Computed values

| Compound | Case | Functional | Remark | Huang Rhys factor (charge +2, from the geometry of charge +1) |
|---|---|---|---|---|
| low quartz (silica) | Mg–Li complex (Mg_Si–Liᵢ), net spin moment: 1 μB for charge +2, 2 μB for charge +1, metastable defect configuration for charge +1 | r2SCAN | it has rearranged away from the named sites; the same atoms are lower as another defect; a lower electronic state was found; one vibration describes it poorly; one charge would lose its carrier to a band; from an extrapolated curve; such values missed their lab check | 61 |